half-Heusler CaLiP (F-43m) by r2SCAN -> energy of formation -1.11 eV/atom
AlGa4N3Sb2 (R3m) by PBEsol -> energy of formation -0.38 eV/atom